Simulation summary

## reactant complex of the gas-phase reaction MoO2(acac)2 + cyclo[NHSiH2NHSiH2] → MoO2(cyclo[NSiH2NHSiH2])(acac) + Hacac, singlet; second reactant: a molecular model of a silazane ring of two Si; surface modeled: silicon nitride; Hacac: acetylacetone (enol), acac: acetylacetonate
ωB97X-D3(BJ) results
remark: a structure keeps a stray imaginary mode
molar entropy at 298 K and 1 bar referenced to the isolated reactants: -168.5 J/(mol K)

## intermediate of the gas-phase ligand exchange Mo(CH2CHCH2)Cp(CO)2 + SiH3N(CH3)2 → Mo(N(CH3)2)Cp(CO)2 + SiH3CH2CHCH2, singlet, containing both reactant and product bonds, off the reaction pathway
ωB97X-D3(BJ) results
molar entropy at 298 K and 1 bar referenced to the isolated reactants: -218.5 J/(mol K)
Hirshfeld partial charge summed over the first reactant's atoms: 0.26 e